Simulation summary

Calculations on an O atom (neighbours Ga at 1.94 Å (which has 5 O), In at 2.08 Å (6 O), Zn at 2.12 Å (5 O), In at 2.39 Å (6 O); 2.18 Å from the defect) at an O vacancy (charge +2; the missing O was bonded to 1 In and 3 Zn; nearest metals Zn at 2.0 Å, Zn at 2.1 Å, In at 2.3 Å, Zn at 2.6 Å and In at 3.2 Å) in InGaZnO4 in the amorphous phase with r²SCAN (remark: such values missed their lab check; a learned potential made the glass) yield a ¹⁷O quadrupolar coupling constant C_Q of 3.45 MHz and a quadrupolar asymmetry parameter η_Q of 0.73.
Calculations on an O atom (bonded to 4 In at 2.10 to 2.38 Å) in amorphous In2O3 (defect-free, quenched sample 4) with r²SCAN (remark: such values missed their lab check; a learned potential made the glass) yield a ¹⁷O quadrupolar coupling constant C_Q of -1.40 MHz and a quadrupolar asymmetry parameter η_Q of 0.80.